Crystal, Case, Method, Remark, Result
"adsorbate-free Ge(100)-p(2×2), buckled dimers", "etch step CCl4(g) → CCl3 (on 1 Ge) + Cl (on 1 Ge) (CCl4 breaking its C-Cl bond), A = 1.28 nm² per surface cell", transition-state theory on RPBE//r²SCAN+rVV10, not checked against measurements, "log10 of the rate per vacant site in s⁻¹ for barrier crossing from the gas phase, 1 Torr and 25 °C -4.2; log10 of the rate per vacant site in s⁻¹ for barrier crossing from the gas phase, 1 Torr and 250 °C -1.4; log10 of the rate per vacant site in s⁻¹ for barrier crossing from the gas phase, 1 Torr and 600 °C 0.3"
"bilayer-stepped 4H-SiC(000-1), otherwise H-saturated", "reaction CH3Cl(g) → CH3* + Cl* (dissociative adsorption; CH3 goes to the Si atom and Cl to the C atom) at an atom of a step's edge and the lower terrace's nearest (bare Si and bare C), lateral cell area of 2.62 nm²", transition-state theory on r²SCAN+rVV10, this method missed its lab check on barriers; a lower path may exist, "log₁₀ of the rate of crossing the barrier from the gas, per free site, in s⁻¹, at p = 1 Torr and T = 1100 °C 2.0; log₁₀ of the rate of crossing the barrier from the gas, per free site, in s⁻¹, at p = 1 Torr and T = 1350 °C 2.1; log₁₀ of the rate of crossing the barrier from the gas, per free site, in s⁻¹, at p = 1 Torr and T = 1600 °C 2.2; log10 of the rate coefficient in s⁻¹ for crossing the barrier out of the adsorbed state at 1100 °C 10.6; log10 of the rate coefficient in s⁻¹ for crossing the barrier out of the adsorbed state at 1350 °C 10.9; log10 of the rate coefficient in s⁻¹ for crossing the barrier out of the adsorbed state at 1600 °C 11.2"
"stepped silicon (001)-(2×1) surface, rebonded SB edge structure, all other surface sites capped by H", "reaction PH3(g) → PH2* + H* (dissociative adsorption) at the two atoms of the upper terrace's last dimer (bare Si and bare Si), lateral cell area of 4.73 nm²", transition-state theory on HSE06-D3(BJ)//r²SCAN+rVV10 with a ωB97M-V cluster correction, r2SCAN+rVV10 missed its lab check on barriers, "log₁₀ of the rate of crossing the barrier from the gas, per free site, in s⁻¹, at p = 1 Torr and T = 400 °C 3.0; log₁₀ of the rate of crossing the barrier from the gas, per free site, in s⁻¹, at p = 1 Torr and T = 600 °C 2.9; log₁₀ of the rate of crossing the barrier from the gas, per free site, in s⁻¹, at p = 1 Torr and T = 800 °C 2.9; log₁₀ of the rate of crossing the barrier from the gas, per free site, in s⁻¹, at p = 1 Torr and T = 1000 °C 2.9; log10 of the rate coefficient in s⁻¹ for crossing the barrier out of the adsorbed state at 400 °C 7.3; log10 of the rate coefficient in s⁻¹ for crossing the barrier out of the adsorbed state at 600 °C 8.5"
α-quartz SiO2(0001) with 9.7 geminal silanols per nm², "etch step (*O)2Si(OH)2 + HCl(g) → (*O)SiCl(OH)2 + *OH (HCl breaking the Si-O back bond), 1.44 nm² cell", transition-state theory on HSE06-D3(BJ)//r²SCAN+rVV10, r2SCAN+rVV10 missed its lab check on barriers, "log10 of the rate per vacant site in s⁻¹ for barrier crossing from the gas phase, 1 Torr and 25 °C -25.2; log10 of the rate per vacant site in s⁻¹ for barrier crossing from the gas phase, 1 Torr and 250 °C -13.5; log10 of the rate per vacant site in s⁻¹ for barrier crossing from the gas phase, 1 Torr and 600 °C -7.1; log10 of the unimolecular rate constant in s⁻¹ at 25 °C, adsorbed state to transition state -19.5; log10 of the unimolecular rate constant in s⁻¹ at 250 °C, adsorbed state to transition state -6.3"
clean Si(001)-2×1 with a single Sn atom at the nearest non-bonded equivalent surface site, "reaction SiH2Cl2(g) → SiHCl2* + H* (dissociative adsorption) at the two atoms of one dimer (bare Si and bare Si), lateral cell area of 2.36 nm²", transition-state theory on RPBE//r²SCAN+rVV10, r2SCAN+rVV10 missed its lab check on barriers, "log₁₀ of the rate of crossing the barrier from the gas, per free site, in s⁻¹, at p = 1 Torr and T = 400 °C -2.3; log₁₀ of the rate of crossing the barrier from the gas, per free site, in s⁻¹, at p = 1 Torr and T = 600 °C -1.4; log₁₀ of the rate of crossing the barrier from the gas, per free site, in s⁻¹, at p = 1 Torr and T = 800 °C -0.8; log₁₀ of the rate of crossing the barrier from the gas, per free site, in s⁻¹, at p = 1 Torr and T = 1000 °C -0.4"
H-covered Si(001)-2×1, "reaction SiHCl3(g) + H* → SiHCl2* + HCl(g) (exchange with a surface group; the two bonds swap partners) at a surface Ge atom next to Ge, 2.36 nm² cell", transition-state theory on r²SCAN+rVV10, not checked against measurements, "log₁₀ of the rate of crossing the barrier from the gas, per free site, in s⁻¹, at p = 1 Torr and T = 400 °C -9.5; log₁₀ of the rate of crossing the barrier from the gas, per free site, in s⁻¹, at p = 1 Torr and T = 600 °C -6.7; log₁₀ of the rate of crossing the barrier from the gas, per free site, in s⁻¹, at p = 1 Torr and T = 800 °C -4.9; log₁₀ of the rate of crossing the barrier from the gas, per free site, in s⁻¹, at p = 1 Torr and T = 1000 °C -3.7; log10 of the rate coefficient in s⁻¹ for crossing the barrier out of the adsorbed state at 400 °C -0.3; log10 of the rate coefficient in s⁻¹ for crossing the barrier out of the adsorbed state at 600 °C 2.7"
"otherwise H-covered Si0.75Ge0.25(001)-2×1, strained to the lattice of Si (−1.0%)", "reaction SiHCl3(g) → SiHCl2* + Cl* (dissociative adsorption) at the two atoms of one dimer (bare Si and bare Si), 2.36 nm² cell", transition-state theory on ωB97M-V//r²SCAN+rVV10, r2SCAN+rVV10 missed its lab check on barriers; one random arrangement of the alloy, "log₁₀ of the rate of crossing the barrier from the gas, per free site, in s⁻¹, at p = 1 Torr and T = 400 °C 2.4; log₁₀ of the rate of crossing the barrier from the gas, per free site, in s⁻¹, at p = 1 Torr and T = 600 °C 2.2; log₁₀ of the rate of crossing the barrier from the gas, per free site, in s⁻¹, at p = 1 Torr and T = 800 °C 2.1; log₁₀ of the rate of crossing the barrier from the gas, per free site, in s⁻¹, at p = 1 Torr and T = 1000 °C 2.0; log10 of the rate coefficient in s⁻¹ for crossing the barrier out of the adsorbed state at 400 °C 10.2; log10 of the rate coefficient in s⁻¹ for crossing the barrier out of the adsorbed state at 600 °C 10.6"
β-Si3N4(0001) with 6.0 NH2 and 6.0 NH per nm², "reaction N-BCl2* + NH3 → N-BCl(NH2)* + HCl (co-reactant's ligand exchange; following N-H* + BCl3 → N-BCl2* + HCl; the grafted B is bonded to one NH of the surface), 1.50 nm² cell", transition-state theory on ωB97M-V//r²SCAN+rVV10 with a CCSD(T) cluster correction, r2SCAN+rVV10 missed its lab check on barriers; the products lie above the transition state, "log₁₀ of the rate of crossing the barrier from the gas, per free site, in s⁻¹, at p = 1 Torr and T = 200 °C 4.6; log₁₀ of the rate of crossing the barrier from the gas, per free site, in s⁻¹, at p = 1 Torr and T = 300 °C 4.0; log₁₀ of the rate of crossing the barrier from the gas, per free site, in s⁻¹, at p = 1 Torr and T = 400 °C 3.6; log10 of the rate coefficient in s⁻¹ for crossing the barrier out of the adsorbed state at 100 °C 7.3; log10 of the rate coefficient in s⁻¹ for crossing the barrier out of the adsorbed state at 200 °C 8.5; log10 of the rate coefficient in s⁻¹ for crossing the barrier out of the adsorbed state at 300 °C 9.3"
"AlN(10-10), with one NH2 on each top Al and one H on each top N", "reaction N-AlEt2* + NH3 → N-AlEt(NH2)* + C2H6 (co-reactant's ligand exchange; following N-H* + AlEt3 → N-AlEt2* + C2H6; the grafted Al is bonded to one N and one NH2 of the surface), 0.93 nm² cell", transition-state theory on RPBE//r²SCAN+rVV10, r2SCAN+rVV10 missed its lab check on barriers; a higher saddle may lie on the way, "log₁₀ of the rate of crossing the barrier from the gas, per free site, in s⁻¹, at p = 1 Torr and T = 100 °C -11.8; log₁₀ of the rate of crossing the barrier from the gas, per free site, in s⁻¹, at p = 1 Torr and T = 200 °C -8.8; log₁₀ of the rate of crossing the barrier from the gas, per free site, in s⁻¹, at p = 1 Torr and T = 300 °C -6.9; log₁₀ of the rate of crossing the barrier from the gas, per free site, in s⁻¹, at p = 1 Torr and T = 400 °C -5.5"
InN(0001) with H background coverage around the reaction site, "reaction Al(CH3)3(g) + NH2* → NH(Al(CH3)2)* + CH4(g) (exchange with a surface group; the two bonds swap partners) at a surface In atom, three-quarters of the surface atoms H-terminated, an adjacent In among them, A = 1.30 nm² per cell", transition-state theory on rev-vdW-DF2//r²SCAN+rVV10, not checked against measurements; other bonds change too; the surface rearranged as it relaxed, "log₁₀ of the rate of crossing the barrier from the gas, per free site, in s⁻¹, at p = 1 Torr and T = 400 °C 0.7; log₁₀ of the rate of crossing the barrier from the gas, per free site, in s⁻¹, at p = 1 Torr and T = 550 °C 0.6; log₁₀ of the rate of crossing the barrier from the gas, per free site, in s⁻¹, at p = 1 Torr and T = 700 °C 0.6"
"fluorinated m-HfO₂(-111), F areal density 18.3 × 10¹⁴ cm⁻²", "ligand transfer F* + BCl3 → Cl* + BFCl2, which hands Cl to a top Hf atom (originally bonded to 5 F and 3 O), A = 1.31 nm² per surface cell", transition-state theory on RPBE//r²SCAN+rVV10, "r2SCAN+rVV10 missed its lab check on barriers; a lower path may exist; a surface atom is also pulled from its site; the starting site has a lower form; the surface is metastable, as it has a lower form", "log10 of the rate per vacant site in s⁻¹ for barrier crossing from the gas phase, 1 Torr and 150 °C -9.7; log10 of the rate per vacant site in s⁻¹ for barrier crossing from the gas phase, 1 Torr and 250 °C -7.6; log10 of the rate per vacant site in s⁻¹ for barrier crossing from the gas phase, 1 Torr and 350 °C -6.1"
"GaN(0001), with OH on three in four of the top Ga atoms and H2O on the rest", "reaction O-H* + MoO2Cl2 → O-MoO2Cl* + HCl (first ligand exchange), 1.05 nm² cell", transition-state theory on r²SCAN+rVV10, this method missed its lab check on barriers; a higher saddle may lie on the way; a lower path may exist; other bonds change too; the polar slab has an unscreened field, "log₁₀ of the rate of crossing the barrier from the gas, per free site, in s⁻¹, at p = 1 Torr and T = 300 °C -3.4; log₁₀ of the rate of crossing the barrier from the gas, per free site, in s⁻¹, at p = 1 Torr and T = 400 °C -2.9; log10 of the rate coefficient in s⁻¹ for crossing the barrier out of the adsorbed state at 100 °C -9.1; log10 of the rate coefficient in s⁻¹ for crossing the barrier out of the adsorbed state at 200 °C -4.4; log10 of the rate coefficient in s⁻¹ for crossing the barrier out of the adsorbed state at 300 °C -1.3; log10 of the rate coefficient in s⁻¹ for crossing the barrier out of the adsorbed state at 400 °C 0.9"
clean (2×1)-reconstructed Si₀.₂₅Ge₀.₇₅(001), "reaction AsH3(g) → AsH2* + H* (dissociative adsorption) at the two atoms of one dimer (bare Si and bare Si), lateral cell area of 2.51 nm²", transition-state theory on rev-vdW-DF2//r²SCAN+rVV10, r2SCAN+rVV10 missed its lab check on barriers; one random arrangement of the alloy, "log₁₀ of the rate of crossing the barrier from the gas, per free site, in s⁻¹, at p = 1 Torr and T = 300 °C 3.7; log₁₀ of the rate of crossing the barrier from the gas, per free site, in s⁻¹, at p = 1 Torr and T = 400 °C 3.5; log₁₀ of the rate of crossing the barrier from the gas, per free site, in s⁻¹, at p = 1 Torr and T = 500 °C 3.4; log10 of the rate coefficient in s⁻¹ for crossing the barrier out of the adsorbed state at 300 °C 7.6; log10 of the rate coefficient in s⁻¹ for crossing the barrier out of the adsorbed state at 400 °C 8.4; log10 of the rate coefficient in s⁻¹ for crossing the barrier out of the adsorbed state at 500 °C 8.9"
adsorbate-free α-MoO₃(010), "ligand transfer O* + SOCl2 → O-SOCl* + Cl*, which hands Cl to a top Mo atom (originally bonded to 6 O), A = 1.29 nm² per surface cell", transition-state theory on HSE06-D3(BJ)//r²SCAN+rVV10, not checked against measurements; a lower path may exist; the slab may be too thin, "log10 of the rate per vacant site in s⁻¹ for barrier crossing from the gas phase, 1 Torr and 150 °C -22.6; log10 of the rate per vacant site in s⁻¹ for barrier crossing from the gas phase, 1 Torr and 250 °C -18.2; log10 of the rate per vacant site in s⁻¹ for barrier crossing from the gas phase, 1 Torr and 350 °C -15.2; log10 of the unimolecular rate constant in s⁻¹ at 150 °C, adsorbed state to transition state -14.4; log10 of the unimolecular rate constant in s⁻¹ at 250 °C, adsorbed state to transition state -9.5; log10 of the unimolecular rate constant in s⁻¹ at 350 °C, adsorbed state to transition state -6.1"
bare (111) face of CoSi₂ whose outermost trilayer is Si–Co–Si, "etch step SF6(g) → 3 F (each on 1 Si) + SF3 (near the surface, with no covalent bond to it), where the SF3 is held as a cation (SF6 breaking its S-F bond), A = 1.10 nm² per surface cell", transition-state theory on rev-vdW-DF2//r²SCAN+rVV10, not checked against measurements, "log10 of the rate per vacant site in s⁻¹ for barrier crossing from the gas phase, 1 Torr and 25 °C -0.9; log10 of the rate per vacant site in s⁻¹ for barrier crossing from the gas phase, 1 Torr and 250 °C 1.0; log10 of the rate per vacant site in s⁻¹ for barrier crossing from the gas phase, 1 Torr and 600 °C 2.3; log10 of the unimolecular rate constant in s⁻¹ at 25 °C, adsorbed state to transition state 7.2; log10 of the unimolecular rate constant in s⁻¹ at 250 °C, adsorbed state to transition state 9.8"